Within rev-vdW-DF2, the reaction Ti(N(CH3)2)2Cl2* → Ti(N(CH3)2)Cl2* + N(CH3)2* on Si-terminated C54-TiSi2(111) precovered with 8.8 Cl per nm² (surface cell area 1.36 nm²) (remark: the surface itself rearranges; counts from the reactant's rearranged layer; the top may be too high, as its layer is in a higher form than the reactant's; the search may have missed a lower arrangement of the layer; may include a further rebuilding of the surface; DFT didn't follow the whole path) is found to have a stretched Ti-N bond length in the TS geometry (bond breaking) of 3.17 Å, an abs(ν_imag) at the TS, rigid slab of 105 cm⁻¹, a transition-state net Bader charge of the adsorbate of -0.74 e and a ZPE(TS) − ZPE(reactant state) of 0.14 eV.